First-principles data

- SnGeSi2O8 in P1: DFT-PBE mixing enthalpy with respect to Cc GeSiO4 and Cc SnSiO4 -1.615 meV atom⁻¹